Calculations on P replacing Ga in cubic GaAs (charge state q = 0) with PBEsol (remark: from a small supercell, whose images affect the defect strongly; the force constants are rough) yield a P–As bond-stretching force constant (4 nearest As neighbours) of 3.4 eV/Å².